An In atom (with a share of the trapped electrons; neighbours O at 2.01, 2.15, 2.17 and 2.36 Å; nearest metal Ga at 2.63 Å; 1.63 Å from the defect) at an O vacancy holding one H (charge -1; as H on metal; the missing O was bonded to 2 In and 2 Zn; nearest metals Ga at 1.6 Å, In at 1.6 Å, Zn at 2.1 Å, Ga at 3.2 Å and Zn at 3.4 Å) in amorphous indium gallium zinc oxide with an atomic ratio of In:Ga:Zn = 3:1:1 was studied in LAK on r²SCAN geometries (remark: such values missed their lab check, which had only other elements; a learned potential made the glass; it may ionize in a larger cell; metals trap two of the electrons, and in HSE06 such forms are almost never as stable as charge +1), where its quadrupole coupling C_Q of ¹¹⁵In equals 209 MHz and its field-gradient asymmetry η equals 0.62.